DFT results

With optB86b-vdW, we obtain for tetragonal Sr5Bi2O2 (strontium bismuth oxide) [P4/mmm, tetragonal] a reciprocal of the direction-averaged inverse hole effective mass of 0.173 m0.